With PET-MAD-S 1.6+D3(BJ) (machine-learned potential), we obtain for AlNbO$_4$ [#13] ((100) plane strained biaxially by +1%) a ΔE vs. the undeformed cell of 1.843 meV/atom and an average in-plane stress (tensile positive) of 3.035 GPa.

Calculations on ZnV2Ga4 [I4/mmm] with DFT-HSE06 yield a DOS within ~0.2 eV of E$_F$ of 0.354 states/eV per atom.

With PET-OMAD-S (machine-learned potential), we obtain for RhSi$_2$ [#225] a Hill-averaged shear modulus G$_H$ of 35.54 GPa, a modulus of elasticity (Hill average) of 99.49 GPa, a single-crystal elastic constant C11 of 192.0 GPa, a single-crystal elastic constant C12 of 151.8 GPa, a single-crystal elastic constant C44 of 52.06 GPa and a highest Γ-point phonon frequency of the simulation cell of 363.6 cm⁻¹.

Calculations on Cd2HgMgSe4 [Pmm2] with DFT-r2SCAN yield a mean atomic volume of 28.3 Å³ per atom.